1. amorphous Ga-Zn oxide (Ga:Zn = 1:5), O atom (bonded to 4 Zn at 1.91 to 1.97 Å), defect-free, quenched sample 1: r2SCAN with semicore states (remark: such values missed their lab check; a learned potential made the glass) ¹⁷O quadrupolar coupling constant C_Q 0.93 MHz
2. Ti(NMe2)4 adsorbed on bare Ru(0001), intact molecule, surface coverage 0.99 nm^-2: rev-vdW-DF2 (remark: the same calculation in r2SCAN+rVV10 missed its lab check) adsorption energy (negative if bound) -3.11 eV
3. 4H-silicon carbide, vacant C site complexed with an O-on-C substitution, lowest-energy structure taken separately for each charge: DD-r2SCAN (remark: not checked against measurements) lowest principal value of the force dipole tensor at defect charge q = 0 (positive when it dilates the crystal) -25.8 eV, second-largest principal component of the elastic dipole tensor for charge state 0 (positive if the defect expands the lattice) 3.4 eV, P$_{1}$ in the 0 charge state (elastic dipole principal values ordered P$_{1}$ ≥ P$_{2}$ ≥ P$_{3}$, positive for dilatation of the crystal) 15.6 eV
4. the gas-phase dissociation Mo(C2H4)(CO)3⁺ → Mo(C2H4)(CO)2 + CO⁺: ωB97M-V//ωB97X-D3(BJ) (remark: not checked against measurements; far from the other functionals) dissociation energy at 0 K 8.71 eV
5. W/o-Hf$_{0.5}$Zr$_{0.5}$O$_{2}$/W stack in short circuit ((001)-oriented Pca2_1 film, (110)-oriented metal), 8 cation planes thick, ordered alloy, bcc W strained to fit the film, abrupt single-domain model, polarization counted from cubic fluorite, with 1/2 N added for each outermost cation at its top interface, polarized away from the top interface, at the interface that the polarization points toward: r2SCAN+rVV10 (remark: not checked against measurements) distance between the film's outermost cation plane and the first electrode plane 2.56 angstrom, buckling Δz of the first electrode plane 0.34 angstrom, total Bader charge in the interface-side half of the electrode slab -0.04 e/nm², average Bader charge per O atom in the film's outermost O layer -1.26 e, signed distance from the film's outermost cation plane to its outermost oxygen atom (outward positive) 0.91 angstrom
6. cubic cobalt disilicide (space group Fm$\bar{3}$m), Co self-interstitial, lowest-energy non-dumbbell interstitial found, in an open site: r2SCAN + dilute-defect thermodynamics (remark: not checked against measurements) Arrhenius formation energy at 300 °C at exact stoichiometry 0.62 eV, effective defect formation energy E$_{f}$,eff from the local Arrhenius slope of concentration at 300 °C, off-stoichiometric with 0.2 at.% excess Co 0.00 eV, effective defect formation energy E$_{f}$,eff from the local Arrhenius slope of concentration at 300 °C, off-stoichiometric with 0.2 at.% excess Si 1.01 eV
7. yttrium-doped Hf$_{0.5}$Zr$_{0.5}$O$_{2}$ in the polar Pca2_1 phase, Y on 6.25% of cation sites with compensating V_O on 1.56% of O sites, -2% biaxial strain relative to the polar phase's (111) plane, lowest-energy orientation for this phase, one Hf$_{15}$Zr$_{15}$Y$_{2}$O$_{63}$ SQS cell: GGA-PBEsol (remark: not checked against measurements) shortest lattice parameter of the pseudocubic cell 5.027 angstrom, intermediate pseudocubic lattice parameter 5.057 angstrom, pseudocubic long-axis length 5.203 angstrom
8. low-density a-InGaZnO$_{4}$ model with ρ = 4.75 g·cm⁻³, In atom (neighbours O at 2.02, 2.06, 2.07 and 2.11 Å; nearest metal Ga at 3.13 Å; 2.48 Å from the defect) at an O vacancy (charge +2; the missing O was bonded to 1 In and 2 Ga; nearest metals In at 2.5 Å, Ga at 2.6 Å, Ga at 2.8 Å, Zn at 3.3 Å and Zn at 3.3 Å): LAK ΔSCF on r2SCAN geometries (remark: not checked against measurements; a learned potential made the glass; without the cell's charged background, about 0.2 eV higher per unit of positive charge) In 3d core-level shift (CLS) from the mean In binding energy in the pristine film 0.82 eV
9. Hf-doped InGaZnO$_{4}$ (R3m, 25% of Ga sites substituted, 3.1×10²¹ cm⁻³), crystalline, Ga and Zn in distinct layers, ordered neutral dopants, lattice constants fixed at pristine r2SCAN values, SOC neglected: TASK on r2SCAN geometries (remark: not checked against measurements) change in VBM energy due to doping, with the host atom cores as reference -0.166 eV, remaining spectral weight at the top of the valence band 95 %, hafnium character of the valence band edge 0.7 %, conduction-band shift ΔE$_{c}$ relative to the undoped crystal, aligned at the host cores -0.059 eV, CBM spectral weight 95 %, atom-projected weight of Hf at the conduction band edge E$_{C}$ 2.3 %
10. substitutional In on the Ta site in amorphous Ta$_{2}$N, avg. over sites: r²SCAN (remark: not checked against measurements; a learned potential made the glass) formation energy of the substitutional atom, bulk In and Ta references 2.20 eV
11. a-HfO$_{2}$/a-In$_{3}$GaZn$_{2}$O$_{8}$ interface with a nearby oxygen vacancy, 0.5 Å into the amorphous In3GaZn2O8 from interface 2, total charge 0, reaction: the O vacancy + H2 → 2 H on its cations: r2SCAN+rVV10 (remark: one path at one site in one model; may include a change elsewhere in the stack; not checked against measurements) final-state energy on the reaction path, measured from the unreacted neutral site and isolated H$_{2}$ 0.47 eV
12. (101) face of α-cristobalite (SiO$_{2}$) bearing 4.9 silicon–hydrogen bonds per square nanometer, reaction Si-H* + aniline → Si-NHPh* + H2, 1.63 nm² periodic slab model: r2SCAN+rVV10 product-state length of the newly formed N–Si bond 1.71 angstrom
13. H atom transfer from adsorbed CH$_{3}$CHCH to the Si-terminated (112) surface of tetragonal MoSi$_{2}$, leaving CH$_{3}$CCH*: optB88-vdW//rev-vdW-DF2 (remark: the same calculation in rev-vdW-DF2 missed its lab check; the surface itself rearranges; the saddle is mainly another motion than the bond's breaking) activation energy from the adsorbed reactant 1.47 eV
14. single gas-phase pair of neutral Cd and Ir atoms, head-on impact, CM-frame energies, lowest electronic state obtained: scalar-relativistic MP2 (remark: not checked against measurements; lacks spin-orbit coupling, which matters here) internuclear separation at closest approach for E = 1 eV 2.089 angstrom, internuclear separation at closest approach for E = 3 eV 1.942 angstrom, internuclear separation at closest approach for E = 10 eV 1.748 angstrom, internuclear separation at closest approach for E = 30 eV 1.515 angstrom, internuclear separation at closest approach for E = 100 eV 1.239 angstrom
15. second transition state in the aqueous cleavage of the B-O bond of B(OH)2-OSi(OH)3 (a cluster model of borosilicate glass) by acid hydrolysis with H3O⁺, no further explicit waters, etchant at 1 mol/L, associative path; at this point: B-O breaks: ωB97M-V/SMD//B3LYP-D4 Wiberg index of the scissile B–O bond to the leaving group 0.38, partial charge on the central B from IAO population analysis 0.97 e, leaving-oxygen IAO charge -0.78 e
16. bilayer of MoSSe (S-Mo-Se from the bottom) on MoSSe (Se-Mo-S from the bottom) sliding from AbA BcB to AbA CaC stacking, stacking sequence read from the bottom up, capital letters denote anions: optB86b-vdW (remark: not checked against measurements; sensitive to the choice of valence shells) γ$_{DW}$ (shear, Frenkel-Kontorova) 0.947 eV/nm, FK-model line energy of a tensile stacking boundary 1.521 eV/nm, tensile domain-wall width w from the Frenkel-Kontorova (FK) model 6.06 nm
17. gas-phase ion-pair formation e⁻ + Ta(NMe2)3 → Ta(NMe2)2⁺ + NMe2⁻ + e⁻: PBE0-D3(BJ)//ωB97X-D3(BJ) (remark: not checked against measurements; a ground state's spin is unsure) thermochemical onset at 0 K 8.84 eV
18. interstitial H near the interface of SiO$_{2}$ on the polar faces of 4H-SiC, 0.3 Å into the amorphous SiO2 from interface 2, the C face, (000-1), of 4H-SiC against SiO2, bonded to 1 C + 1 Si at charge +1, bonded to 1 Si at charge -1: HISS (remark: one site in one model; not converged with the cell's size; its depth differs with its charge; the same calculation in HSE06 missed its lab check) effective correlation energy U for defect charge q = 0 0.56 eV
19. vacuum-separated HfO$_{2}$ (111) slab containing 5 cation planes and constructed from the non-centrosymmetric orthorhombic structure (space group Pca2_1), polar axis [001], coverage of 1 H$_{2}$O per 45 Å² on each face, with 1 H⁺ per 45 Å² shifted from the positive face to the negative face: r2SCAN+rVV10 (remark: not checked against measurements; sensitive to the arrangement of H) ΔE$_{vac}$ (P+ surface minus P− surface) 0.64 eV, Δ(E$_{vac}$ − E$_{VBM}$) relative to the bare film (bulk VBM, mean of the two faces) -0.70 eV
20. gaseous MoCp⁺, cation of: (cyclopentadienyl)molybdenum: ωB97M-V//ωB97X-D3(BJ) ground-state 2S + 1 value 3
21. single tungsten vacancy in a freestanding 2H-WS$_{2}$ monolayer at a biaxial tensile strain of 4%: r2SCAN+rVV10 (remark: such values missed their lab check) trap level E$_{t}$ − E$_{v}$ (0/-1) 0.60 eV, trap depth E$_{c}$ − E$_{t}$ (0/-1) 0.42 eV, (0/-1) transition level referenced to vacuum -5.09 eV, trap level E$_{t}$ − E$_{v}$ (-1/-2) 1.48 eV, trap depth E$_{c}$ − E$_{t}$ (-1/-2) -0.46 eV, (-1/-2) transition level referenced to vacuum -4.21 eV
22. diffusion of the As interstitial or interstitialcy along the Σ5 (210)[001] symmetric tilt grain boundary in diamond-cubic Si, charge state q = 0: HSE (remark: not checked against measurements) energy of the segregated defect minus that of the same defect in bulk Si -1.77 eV
23. wurtzite gallium nitride (space group P6$_{3}$mc), Ge-on-N substitution, N↑ − N↓ equivalent to 0 μB at q = +5 and 1 μB at q = +4, higher-lying local minimum at q = +5: HISS (remark: it has rearranged away from the named sites; the same atoms are lower as another defect; one charge is never the lowest (negative U); an unsure charge correction) configuration coordinate displacement ΔQ for the +5/+4 transition 2.43 amu^½ Å, peak atomic displacement for the +5/+4 charge-state pair 0.17 angstrom
24. CuAu-I ordered GaInAs$_{2}$ (space group P$\bar{4}$m2), vacant Ga site, ordered alloy, lowest-energy configuration for each charge state: r²SCAN (remark: not checked against measurements) min eig(P$_{ij}$), elastic dipole tensor, q = -2, E$_{F}$ − E$_{VBM}$ = 0 (positive for expansion) -8.8 eV, second-largest principal value of the elastic dipole tensor P$_{ij}$ at q = -2 with the Fermi level at the valence band edge (positive sign for expansion) -5.3 eV, elastic dipole tensor, max. principal value (q = -2, E$_{F}$ at VBM, > 0 for expansion) -2.7 eV
25. Ru interstitial in a-HfAl$_{2}$O$_{5}$, averaged over the lowest-energy site in each cell: r2SCAN+rVV10 on r2SCAN geometries (remark: not checked against measurements; a learned potential made the glass) trap level E$_{t}$ − E$_{v}$ (+4/+3) 0.57 eV, trap level E$_{t}$ − E$_{v}$ (+3/+2) 1.48 eV, trap level E$_{t}$ − E$_{v}$ (+2/0) 2.79 eV, trap level E$_{t}$ − E$_{v}$ (0/-1) 3.47 eV
26. gas-phase ion-pair formation e⁻ + AlMe(NHtBu) → AlMe⁺ + NHtBu⁻ + e⁻: ωB97M-V//ωB97X-D3(BJ) (remark: not checked against measurements) thermochemical onset at 0 K 9.55 eV
27. electron-attachment-induced fragmentation of vapor-phase PtI$_{2}$ into PtI⁻ and neutral I: PBE0-D3(BJ)//ωB97X-D3(BJ) (remark: not checked against measurements) thermochemical onset at 0 K 0.51 eV
28. the reaction SiH3N(CH3)2* → SiH2N(CH3)2* + H* on Mo(110): harmonic transition-state theory on RPBE//rev-vdW-DF2 (remark: it probably has a faster way to split) log10 of the rate constant of the forward reaction in s⁻¹ at 200 °C 12.7, log10 of the rate constant of the forward reaction in s⁻¹ at 300 °C 12.8, log10 of the rate constant of the forward reaction in s⁻¹ at 400 °C 12.9, log10(k$_{rev}$/s⁻¹) at 300 °C, per site at unit coverages 9.9, log10 of the reaction probability per incident gas molecule at 300 °C 0.0
29. gas-phase electron-impact dissociative ionization YO(OH) + e⁻ → O⁺ + Y(OH) + 2e⁻: PBE0-D3(BJ)//ωB97X-D3(BJ) (remark: not checked against measurements) thermochemical onset at 0 K 19.98 eV
30. gas-phase dissociation ZnCl(dmae)⁺ (rearranged) → ZnCl⁺ + dmae, dmae: 2-dimethylaminoethoxo: ωB97M-V//ωB97X-D3(BJ) (remark: not checked against measurements) dissociation energy at 0 K 4.88 eV
31. α-gallium oxide (space group R$\bar{3}$c), As-on-O substitution: r²SCAN shortest As–O bond length, q = +5 1.73 angstrom, magnitude of the As displacement from its lattice site for defect charge +5 1.17 angstrom, shortest As–O bond length, q = +4 1.77 angstrom, magnitude of the As displacement from its lattice site for defect charge +4 1.24 angstrom, shortest As–O bond length, q = +3 1.80 angstrom, magnitude of the As displacement from its lattice site for defect charge +3 1.26 angstrom
32. CCHCHCHCHC(a) → CHCHCHC(a) + CHC(a) on the Si-terminated (111) surface of TiSi$_{2}$ with the C54 structure: RPBE//rev-vdW-DF2 (remark: the barrier may be far too high, as the path may not begin at the reactant's lowest pose) activation energy from the adsorbed reactant 1.14 eV